crystal, system, theory, remark, ΔEB(Al 2p) relative to the perfect crystal [eV]
sapphire (Al2O3), "nearest-neighbor Ga_Al–V_O pair, charge 0, atom: Al with 5 O at 1.85 to 1.96 Å, 1.9 Å from the defect", HSE06 ΔSCF on r2SCAN geometries, "such values missed their lab check, which had only other elements", -0.11